Calculated properties

| Compound | Case | Functional | Remark | Ru 3d5/2 XPS peak position on a Fermi-referenced binding-energy scale calibrated with one measured line [eV] | Ru 3d5/2 chemical shift referenced to the substrate's own Ru 3d5/2 line [eV] |
|---|---|---|---|---|---|
| (2×2)-O_hcp/Ru(0001) at θ_O = 0.25 | surface Ru atom (bonded to 9 Ru, and to P of the adsorbate; 1.2 Å below the adsorbate-free surface's top heavy atom; one of 2 alike) beside reacted PCl3 (split into ClP (on O and Ru) and 2 × Cl (on Ru)), adsorbate coverage of 0.99 per nm² | PBEsol ΔSCF on r2SCAN+rVV10 geometries | its lab check passed, but had no case like this; other products may be lower | 279.75 | -0.24 |